With TASK, we obtain for a Si-site vacancy close to the SiO2/Si0.75Ge0.25(001) interface with relaxed Si0.75Ge0.25 (7.9 Å deep in Si0.75Ge0.25 from interface 1, site coordinated by 1 Ge and 3 Si) (remark: one site in one model; the defect moves or rebonds away from this site; the same calculation in HSE06 missed its lab check) an E(0/-1) − EV, with EV of Si0.75Ge0.25 of 0.26 eV and an E(-1/-2) − EV, with EV of Si0.75Ge0.25 of 0.60 eV.